First-principles data

Formula	Symmetry	Theory	Maximum atomic magnetic moment μ_max [μB]	Magnetization [T]	E(lowest non-FM order) − E(FM) [meV per magnetic atom]
CrAsS8	P1	DFT-PBE	2.17	0.00	-19